First-principles data

With LAK on r2SCAN geometries, we obtain for a Ga atom (with a share of the trapped electrons; neighbours O at 1.90, 1.92 and 1.95 Å; nearest metal Zn at 2.55 Å; 1.58 Å from the defect) at an O vacancy (charge 0; the missing O was bonded to 1 Ga and 2 Zn; nearest metals Ga at 1.6 Å, Zn at 1.7 Å, Zn at 2.1 Å, Zn at 2.9 Å and Ga at 3.0 Å) in InGaZnO4 (amorphous, low density, 5.24 g/cm³) (remark: such values missed their lab check; a learned potential made the glass; includes a lasting rearrangement of the glass; the sign means little, as η is near 1) a NQCC C_Q for Ga-71 of -16.1 MHz and a ηQ of 0.88.
With rev-vdW-DF2, we obtain for the reaction SiBr2Cl2* → SiBrCl2* + Br* on Si-terminated tetragonal MoSi2(112) a length of the breaking Si-Br bond in the transition state of 2.29 Å, a ν_imag of the transition state (magnitude, slab frozen) of 72 1/cm, a q_Bader(ads) at the TS of -0.30 e and a ZPE(TS) − ZPE(reactant state) of -0.02 eV.
With RPA@PBEsol//r2SCAN+rVV10, we obtain for atomic F adsorbed on clean Ir(111) (surface coverage 0.98 /nm²) (remark: not checked against measurements) a ΔE_ads (negative means binding) of -2.65 eV.
With ωB97M-V without VV10//ωB97X-D3(BJ), we obtain for gaseous RuCl(CO)4 (name: tetracarbonylchlororuthenium) a permanent dipole moment of 3.48 D.
With rev-vdW-DF2//r2SCAN+rVV10, we obtain for the reaction O-H* + RuO4 → O-RuO3(OH)* at a full inhibitor layer of trimethoxy(propyl)silane (bound by Si(nPr)(OMe)3 + H* → SiC5H13O2* + CH4O; 2.8 per nm²) on amorphous SiO2 with 4.1 OH per nm² (1.45 nm² cell) (remark: not checked against measurements; an unconfirmed saddle; one patch of a glass that a learned potential made; the slab has a lower form) an ETS relative to the separated reactants of 1.67 eV, a ΔE‡ (from the adsorbed state) of 1.97 eV and a change in transition-state energy on inhibition, inhibited minus uninhibited, most favourable site on each surface of 0.96 eV.
Calculations on a carbon–phosphorus defect pair (C(Si)–P(Si)) in beta-Si3N4 (q = 0, point group C1) with PBEsol at r2SCAN's lattice yield a shortest P–N bond length at the defect of 1.550 Å and a ⟨d(C–N)⟩ over 3 N neighbors of the defect C of 1.443 Å.
With DFT-LDA, we obtain for polar orthorhombic (Pca21) ZrO2 with Mg on 3.12% of the cation sites and compensating vacancies on 1.56% of the O sites (stress-free, one quasi-random Zr31MgO63 cell) (remark: not checked against measurements) an isotropic aggregate bulk modulus, (KV + KR)/2 of 218 GPa and a VRH shear modulus of 103 GPa.
With PBE0-D3(BJ)//ωB97X-D3(BJ), we obtain for gaseous Mo(C4H6)(CO)2⁺ (doublet, cation of: (butadiene)dicarbonylmolybdenum) (remark: a ground state's spin is unsure) a quartet–doublet electronic energy gap (EQ − ED) of 0.21 eV.